Simulation summary

hydroxylated monoclinic HfO2(-111) slab carrying 2.3 bridging and 2.3 terminal OH groups per square nanometer, band of the O-H stretch of hydrogen-bonded OH bonded to two Hf (one mode per cell) at the reacting site after the step O-H* + SiMe2(NMe2)2 → O-SiMe2(NMe2)* + HNMe2, 1.3 nm² cell | GGA-PBEsol (remark: such values missed their lab check in r2SCAN+rVV10; the product may have lower forms) | harmonic wavenumber 3346 cm-1
tetragonal (P42/nmc) HfO2 with Nb on 3.12% of the cation sites and N on 1.56% of the anion sites, stress-free, one quasi-random Hf31NbO63N cell | LDA (remark: not checked against measurements) | shortest edge of the pseudocubic cell 5.003 Å | middle edge of the pseudocubic cell 5.003 Å | longest edge of the pseudocubic cell 5.102 Å